Computed values

Q: What does DFT-r2SCAN give for CrV3AsSe3 in Pm?
A: The formation energy is -0.84 eV per atom.

Q: What does DFT-PBE give for tetragonal Ca5Ga3 in I4/mcm, No. 140?
A: The density is 2.88 g/cm³, the energy above competing phases is 1 meV/atom, the cohesive energy is 2.56 eV/atom and the states at Fermi level is 0.70 per eV per atom.

Task: estimate the DFT-r2SCAN result for SrRh2Ga2 in I4/mmm.
Answer: magnetic moment 0.00 μB per atom

Task: estimate the DFT-PBE result for hexagonal RbSrCoH6 in P63mc, No. 186.
Answer: formation energy -0.34 eV per atom

Task: estimate the DFT-r2SCAN result for cubic Lu2ZnS4 in Fd-3m, No. 227.
Answer: magnetic moment 0.00 μB per atom

Q: What does rev-vdW-DF2 give for 2H-MoTe2 in P63/mmc, No. 194?
A: The magnetic moment is 0.00 μB per atom.

In the lab, GeF2 (P212121) shows a cohesive energy of 4.19 eV per atom (heats of formation). In the lab, GeF2 (orthorhombic, P212121) shows a density of 3.64 g/cm³ (298 K).
Q: What does r2SCAN+rVV10 give for trigonal GeF2 in P3121, No. 152?
A: The density is 3.95 g/cm³, the energy above competing phases is 22 meV/atom and the cohesive energy is 4.15 eV/atom.

Task: estimate the HSE06+D3 result for Tl2CdHfO4 in P2/m.
Answer: theoretical band gap 1.21 eV